A 2D form of Ta<sub>2</sub>CrS<sub>5</sub>Se (space group #8) (1L) was studied in HISS (remark: doubtful), where its workfunction equals 5.9 eV.
A (10-11)-oriented surface of Pd<sub>6</sub>AuIn<sub>8</sub> (space group #148) (12.5 Å thin film) was studied in r2SCAN+SOC, where its workfunction equals 4.4 eV.
Within DFT-r2SCAN, a (10-10) slab of Ba<sub>7</sub>Sr<sub>4</sub>Ca (approximately 12 Å thick, indexed in the ordered unit cell, with Rb on the outermost Ba sites) is found to have a workfunction of 2.2 eV.
Within DFT-HSE06, a (110)-oriented surface of MnRhCoZn (space group #216) (6.1 Å thin film) (remark: doubtful) is found to have a workfunction of 4.5 eV.
Within DFT-HSE06, a (110)-oriented surface of CaY<sub>4</sub>Rh<sub>5</sub> (space group #123) (7.2 Å thin film) is found to have a workfunction of 3.7 eV.
Within DFT-HSE06, a (001)-oriented surface of Ta<sub>3</sub>Al<sub>2</sub>C (space group #213) (7.0 Å thin film) is found to have a workfunction of 4.1 eV.
A (001)-oriented surface of BaSr<sub>2</sub>Pd (space group #63) (15.5 Å thin film) was studied in WC, where its workfunction equals 2.5 eV.
Within mBEEF, a (10-10) film of TiTaAl (about 8 Å thick) is found to have a workfunction of 4.1 eV.
Within DFT-PBEsol, a (110)-oriented surface of Nb<sub>2</sub>Rh<sub>2</sub>InSb (space group #122) (8.7 Å thin film) is found to have a workfunction of 4.3 eV.
The (110) surface of Pt3CuAl2 (space group P4/mmm) (6.0 Å film) was studied in HSE12s+SOC, where its workfunction equals 4.9 eV.
Within DFT-HSE06, a (001)-oriented surface of Ca<sub>2</sub>Ni (space group #63) (9.9 Å thin film) is found to have a workfunction of 2.7 eV.
Within DFT-r2SCAN, a (001) slab of Ag<sub>4</sub>SnSe<sub>5</sub> (thickness ~8 Å, Zr replacing the outermost Sn atoms) is found to have a workfunction of 5.4 eV.
A (10-10)-oriented surface of silver fluoride (AgF) (space group #194) (7.9 Å thin film) was studied in DFT (LDA), where its workfunction equals 5.8 eV.
Within DFT-PBEsol, a (100)-oriented surface of TaMo<sub>2</sub>B<sub>2</sub> (space group #127) (6.1 Å thin film) is found to have a workfunction of 4.5 eV.
The (10-10) surface of La3ZnAl3Si2 (space group P-62m) (6.2 Å film) was studied in DFT-PBEsol, where its workfunction equals 2.6 eV.
A (100)-oriented surface of LaIrSn<sub>3</sub> (space group #107) (11.9 Å thin film) was studied in optB88-vdW, where its workfunction equals 4.1 eV.
Within rMS-RPBEl, the (100) surface of VIr5 (space group Cmmm) (7.6 Å film) is found to have a workfunction of 5.1 eV.
Within DFT-PBEsol, a (101) slab of Sc<sub>2</sub>Sb (thickness ~7 Å, Lu replacing the outermost Sc atoms) is found to have a workfunction of 3.2 eV.
Within DFT-PBEsol, a (101)-oriented surface of Sc<sub>3</sub>CoCu<sub>2</sub> (space group #123) (9.0 Å thin film) is found to have a workfunction of 3.5 eV.
Within DFT-r2SCAN, a (110)-oriented surface of Sr<sub>3</sub>CaZn<sub>2</sub> (space group #123) (8.2 Å thin film) is found to have a workfunction of 2.7 eV.
The (010) surface of MgCoAs (space group Pnma) (7.9 Å film) was studied in DFT-r2SCAN, where its workfunction equals 4.3 eV.
Within DFT-r2SCAN, a (110)-oriented surface of Rh<sub>4</sub>Al (space group #87) (4.2 Å thin film) is found to have a workfunction of 4.5 eV.
A (100)-oriented surface of Ti<sub>4</sub>NbN<sub>4</sub> (space group #87) (6.7 Å thin film) was studied in HSE03, where its workfunction equals 2.8 eV.
A (10-10)-oriented surface of dihafnium silicide (Hf<sub>2</sub>Si) (space group #189) (12.5 Å thin film) was studied in v2-sregTM, where its workfunction equals 4.0 eV.